Computed values

Formula & Space group & System & Theory & Surface energy [J/m2] \\
\hline
LiThSb₂ & I4/mmm & (105) face & r2SCAN+rVV10 & 0.88 \\
CuAl2-type dimolybdenum boride & - & (321) face & r²SCAN & 3.27 \\
LiGe & I4₁/amd & (116) face & r²SCAN & 0.58 \\
Rb₂Mo₃O₁₀ (rubidium trimolybdate) & C2/c & (201) face & r²SCAN & 0.30 \\
AlB2-type titanium diboride & - & (10-12) face & r²SCAN & 3.87 \\
Zr6InSb & Pm-3 & (211) surface & r²SCAN & 1.50 \\
ZnSiN₂ (zinc silicon nitride) & I-42d & (102) face & r²SCAN & 2.40 \\
ZnSiSb₂ & I-42d & (101) face & r²SCAN & 0.58 \\